Calculated properties

formula; theory; remark; migration barrier of the pair of substitutional P and a vacancy on Ir sites (along [-111]) [eV]; migration barrier of the pair of substitutional P and a vacancy on Ir sites (along [1-45]) [eV]; migration barrier of the P interstitial or interstitialcy (along [-111]) [eV]; migration barrier of the P interstitial or interstitialcy (along [1-45]) [eV]
intergranular diffusion of P in fcc Ir along the (321)[-111] symmetric tilt CSL boundary (Σ7); r2SCAN; this method missed its lab check; 1.30; 1.49; 1.63; 2.48